## Sn2HfSiO6 (R3)
rVV10 results
elastic tensor component C13: 16.02 GPa
elastic tensor component C33: 27.89 GPa
elastic tensor component C44: 13.26 GPa
Poisson's ratio νH in the Hill approximation: 0.249

## Ti3Ta2Ge3 (P63/mcm), neutral interstitial C atom, supercell size: 32 atoms
LDA results
DOS within ~0.4 eV of EF: 0.610 states/eV per atom

## TaPt2Se2S3Te (Cm)
r²SCAN+D3(BJ) results
heat of formation: -0.57 eV/atom

## Ba2AuSi (R3m), neutral Au vacancy, supercell size: 28 atoms
r²SCAN results
DOS within ~0.4 eV of EF: 0.647 states/eV per atom